r²SCAN gives monoclinic Ti<sub>3</sub>Se<sub>5</sub> in No. 15 a density of states within about 0.4 eV of the Fermi level of 0.675 states/eV per atom. GGA-PBEsol predicts that MgZn3Se3Te in P3m1 has a bulk modulus of 55 GPa. LDA (VWN) predicts that hexagonal LaGe<sub>3</sub> in No. 194 (remark: doubtful) has a density of states within about 0.2 eV of the Fermi level of 0.377 states/eV per atom. r2SCAN+rVV10 predicts that rhombohedral SiCl<sub>3</sub> in No. 148 (under biaxial strain of -2.4% in the (0001) plane) has a computed smallest direct gap of 5.773 eV. HSE gives hexagonal zirconium monoxide a density of states within about 0.2 eV of the Fermi level of 0.017 states/eV per atom. HSE06+D3(BJ) predicts that monoclinic C<sub>4</sub>H<sub>4</sub>N<sub>6</sub>S<sub>2</sub> in No. 15 (under 4 GPa pressure) has a mean electron effective mass of 3.33 m_e. r²SCAN gives cubic sodium niobium oxide in No. 221 (under 2 GPa pressure) (remark: doubtful) a mean electron effective mass of 0.42 m_e. MACE-MPA-0 (machine-learned potential) predicts that W2CoNiAl4 in P4/mmm has a volume of 13 Å³/atom. r²SCAN gives monoclinic Sr<sub>2</sub>Ru<sub>2</sub>CP<sub>2</sub> in No. 12 a density of states within about 0.2 eV of the Fermi level of 0.479 states/eV per atom. WC predicts that cubic CrFeRhGe in No. 216 has a volume of 13 Å³/atom. r²SCAN predicts that trigonal Zn<sub>6</sub>STe<sub>5</sub> in No. 156 has a median energy of the optical transitions of 4.975 eV. HSE06+D3(BJ) predicts that IrSeBr in Pmmn (at 1 GPa) has a computed band gap of 0.7 eV. rVV10 predicts that C4H6O2 in Fdd2 has a volume of 9 Å³/atom. MACE-MPA-0 (machine-learned potential) predicts that tetragonal YHfGe in No. 129 (with the lattice vectors of YTiGe) has an elastic constant C44 of 48.13 GPa, a Poisson's ratio (Hill average) of 0.304, a longitudinal speed of sound in a polycrystal of 4.656 km/s, a transverse speed of sound in a polycrystal of 2.470 km/s and an elastic Debye temperature of 298.3 K. GGA-PBEsol predicts that monoclinic manganese(II) carbonate in No. 13 (moments aligned in the same direction) has a net magnetic moment of 1.0 μB/atom. r²SCAN gives tetragonal SrCdTi<sub>2</sub>N<sub>4</sub> in No. 99 a formation energy of -1.2 eV/atom. r²SCAN predicts that Ca2MnSe3 in Cmcm (spins ferromagnetic) has a lattice constant a of 4.080 Å, a lattice constant b of 13.39 Å, a lattice constant c of 11.35 Å, a density of 3.985 g/cm³ and a mean distance to the nearest neighbour of 2.665 Å. GGA-PBEsol gives rhombohedral ordered Ga<sub>0.625</sub>Al<sub>0.375</sub>As in No. 160 ([11-20] axis strained uniaxially by +0.5%) a volume of 23 Å³/atom. GGA-PBEsol predicts that tetragonal Sr<sub>4</sub>CaHg in No. 123 has a volume of 43 Å³/atom. mBJ predicts that tetragonal ordered Mg<sub>0.125</sub>Zn<sub>0.875</sub>S in No. 121 has a computed smallest direct gap of 3.870 eV. r²SCAN gives rhombohedral ScFeO<sub>3</sub> in No. 167 a volume of 11 Å³/atom. AM05 predicts that trigonal Ta<sub>3</sub>Mn<sub>5</sub>Co<sub>3</sub>Zn in No. 156 has a net magnetic moment of 0.1 μB/atom. rev-vdW-DF2 gives Ni10SnSiSe4 in Cmmm (-2.4% uniaxial strain along [001]) a density of states within about 0.4 eV of the Fermi level of 0.601 states/eV per atom, an energy relative to the unstrained cell of 3.777 meV/atom and a uniaxial stress, positive in tension of -3.646 GPa. rVV10 gives rhombohedral Ga<sub>3</sub>N<sub>2</sub>P in No. 155 a mean electron effective mass of 0.20 m_e.